DFT results

When a single W adatom at a B step (with a triangular microfacet) of Ir(111) is calculated with r²SCAN+rVV10 (remark: this method missed its lab check on barriers; the search for paths was incomplete; the adatom is metastable, as it's lower once it enters or rearranges the surface; a saddle lies slightly off the traced path; the program warned about an electronic state), the Ed for hopping along the lower side of the step edge is 1.037 eV.
We ran RPBE on Pt/Hf(0001) (single adatom, B step, triangular microfacet) (remark: the same calculation in r2SCAN+rVV10 missed its lab check on barriers; the program warned about an electronic state) and found that its Ed for hopping along the lower side of the step edge is 0.211 eV, its energy barrier for an adatom at the upper step edge to hop down to the lower terrace is 1.344 eV and its ES barrier for descent by hopping, E_saddle(step) − E_saddle(terrace) is 0.962 eV.
When a single Mg adatom at an A step (with a square microfacet) of Zn(0001) is calculated with GGA-PBEsol (remark: the same calculation in r2SCAN+rVV10 missed its lab check on barriers), the Ed for hopping along the lower side of the step edge is 0.087 eV, the energy barrier for an adatom at the upper step edge to hop down to the lower terrace is 0.034 eV and the step-descent barrier by exchange, from the upper step edge is 0.009 eV.